DFT results

With r2SCAN meta-GGA, we obtain for Y<sub>3</sub>Co<sub>2</sub>Ge<sub>4</sub> [C2/m] a n(Y 4d) per atom summed over filled states of 2.0, a DOS-weighted average of E − E<sub>F</sub> over occupied Y 4d states of -2.37 eV, a n(Co 3d) per atom summed over filled states of 7.9, a DOS-weighted average of E − E<sub>F</sub> over occupied Co 3d states of -1.64 eV, a n(Ge 4s) per atom summed over filled states of 1.3 and a DOS-weighted average of E − E<sub>F</sub> over occupied Ge 4s states of -8.92 eV.